Simulation summary

With r2SCAN+rVV10, we obtain for TiO₂ (anatase, 12 f.u.) with 2 of the Ti sites occupied by Gd and 1 of the O sites vacant (lowest-energy configuration found, zero stress, space group P1) (remark: not checked against measurements; the anatase cell is partly reconstructed) a min(a, b, c) of 3.601 Å, a middle lattice parameter of 3.626 Å, a largest lattice constant of 10.785 Å, a V/Z of 34.20 Å^3 and a maximum ionic displacement relative to the ideal sites of 1.33 Å.
Calculations on TiO₂ (anatase, 16 f.u.) with 2 of the Ti sites occupied by Y and 1 of the O sites vacant (stress-free Pm cell, most stable ordering found, in the frame of the ideal anatase cell with a ≤ b) with LDA (remark: the same calculation in PBEsol on the r2SCAN+rVV10 structure missed its lab check; the anatase cell is probably only metastable) yield an aa component of the electronic dielectric tensor of 6.24, an ε^∞_bb of 5.93 and a high-frequency dielectric constant along c of 5.64.
Calculations on an N atom (in C8H26N4Zr; bonded to H, 2 C and Zr; donating an H bond to O) of reacted Zr(NMe2)4 (turned into C8H26N4Zr (with H2 from the slab, on O)) on low-cristobalite SiO₂ (101) facet terminated by single silanols at 4.9/nm² (coverage = 0.61/nm2) with r2SCAN ΔSCF on r2SCAN+rVV10 geometries (remark: its lab check passed, but had no case like this; other products may be lower) yield a N 1s binding energy (referenced to the vacuum level of the adsorbate-free surface, calibrated to one measured line) of 404.63 eV.
With r2SCAN+rVV10, we obtain for a loss peak (mostly the N-H stretch of weakly hydrogen-bonded NH bonded to two Si) in the infrared difference spectrum (after less before, reacting groups only, field normal to the surface, 20 cm-1 line width) of the step N-H* + SiMe3Cl → N-SiMe2Cl* + CH4 on (0001) face of beta-Si₃N₄ carrying 6.0 NH₂ sites and 6.0 NH sites per nm² (computational cell 1.5 nm² in area) (remark: such values missed their lab check in r2SCAN+rVV10; the product may have lower forms) a harmonic frequency ω of 3395 cm-1.
With RPBE//rev-vdW-DF2, we obtain for HCl on Co/Si-terminated CoSi(100) with 8.5 preadsorbed Cl atoms/nm² (slab area 1.17 × 10⁻¹⁴ cm² per cell) (remark: the same calculation in rev-vdW-DF2 missed its lab check on clean surfaces; the surface itself rearranges; it binds differently on the clean surface) an adsorption energy penalty vs. the clean surface (positive = weaker binding) of 0.09 eV.
With RPBE ΔSCF on r2SCAN+rVV10 geometries, we obtain for a surface Ti atom (bonded to 3 O, and to O of the adsorbate; 0.7 Å above the adsorbate-free surface's top heavy atom) beside reacted N2O (split into N2 (with no bond to the surface) and O (on Ti)) on (111)-oriented TiN with O on every N site of the next growth layer and H attached to one of every three such O atoms (coverage = 1.08/nm2) (remark: its lab check passed, but had no case like this; an idealized termination; other products may be lower) a XPS chemical shift of Ti 2p3/2 from the substrate component of 0.68 eV.
With LAK + Boltzmann transport with a constant mean free path, we obtain for CaNiGe₂ in Cmcm (crystal structure from r2SCAN, cell edges c, a, b in order of increasing length) (remark: not checked against measurements) a transverse ordinary magnetoresistance Δρ/ρ0 (three-axis mean, B × mean free path = 100 T·nm) of 1.9 %, a transverse ordinary magnetoresistance Δρ/ρ0 (three-axis mean, B × mean free path = 1000 T·nm) of 39 %, a longitudinal Lorentz-force magnetoresistance Δρ/ρ0 (three-axis mean, B × mean free path = 100 T nm) of 0.89 % and a longitudinal Lorentz-force magnetoresistance Δρ/ρ0 (three-axis mean, B × mean free path = 1000 T nm) of 13 %.
Calculations on an O atom (bonded to 2 In and 2 Zn; 3.12 Å from the defect) at an O vacancy holding two H (charge +2; as one H on metal and a hydroxyl; the missing O was bonded to 3 In and 1 Zn; nearest metals In at 2.0 Å, In at 2.3 Å, In at 2.4 Å, Zn at 2.4 Å and Zn at 3.0 Å) in InGaZnO₄ with an amorphous structure with r²SCAN (remark: not checked against measurements; a learned potential made the glass; without the cell's charged background, about 0.2 eV higher per unit of positive charge; with the core hole its sign may differ) yield an initial-state O 1s core-level shift (CLS) from the mean O binding energy in the defect-free film of 0.26 eV and an O 1s binding energy shift without final-state effects, relative to the same atom in the absence of the defect of 0.34 eV.
Calculations on gaseous BH2I (name: iodoborane) with binary-encounter-Bethe (BEB) theory on Hartree-Fock orbitals with an ωB97M-V threshold (remark: not checked against measurements) yield a σ_max (total electron-impact ionization) of 7.90 Å² and an electron energy E_max at peak ionization cross section of 58 eV.
Calculations on the helium–cobalt neutral-atom pair in isolation (lowest electronic state found, relative to the separated-atom limit) with scalar-relativistic LDA (remark: not checked against measurements) yield a two-body interaction energy at 1.2 Å separation of 1.770 eV, a two-body interaction energy at 1.3 Å separation of 0.902 eV, a two-body interaction energy at 1.4 Å separation of 0.505 eV, a two-body interaction energy at 1.5 Å separation of 0.507 eV, a two-body interaction energy at 1.6 Å separation of 0.304 eV and a two-body interaction energy at 1.8 Å separation of 0.141 eV.
Calculations on the gas-phase dissociative ionization e⁻ + GeH3I → GeH3 + I⁺ + 2 e⁻ with CCSD(T)//ωB97X-D3(BJ) (remark: not checked against measurements) yield a minimum energy thermochemically required for the reaction at 0 K of 13.04 eV.
With r2SCAN-D4//ωB97X-D3(BJ), we obtain for the gas-phase dissociative electron attachment e⁻ + CoCp(CNMe) → CoCp⁻ + CNMe (CNMe: methyl isocyanide) (remark: not checked against measurements; a structure keeps a stray imaginary mode) a minimum energy thermochemically required for the reaction at 0 K of 1.53 eV.